Calculated properties

Compound	System	Functional	Remark	Thermochemical onset at 0 K [eV]
gas-phase dissociative ionization e⁻ + Mn(MeCp)(CO)3 → Mn(CO)3 + MeCp⁺ + 2 e⁻	-	B2GP-PLYP-D3(BJ)//ωB97X-D3(BJ)	this method's mean absolute error is over its lab check's limit; the double hybrid and the other functionals disagree; spin-contaminated; a ground state's spin is unsure	14.32
the gas-phase dissociative electron attachment e⁻ + CF3C≡CF → CF3CC + F⁻	parent molecule: tetrafluoropropyne	ωB97M-V//ωB97X-D3(BJ)	not checked against measurements	2.49
gas-phase negative ion formation via e⁻ + SeH(SH) → Se(SH) + H⁻	-	CCSD(T)//ωB97X-D3(BJ)	not checked against measurements	2.14
the gas-phase dissociative electron attachment e⁻ + CuHF → CuH⁻ + F	-	PBE0-D3(BJ)//ωB97X-D3(BJ)	not checked against measurements	2.85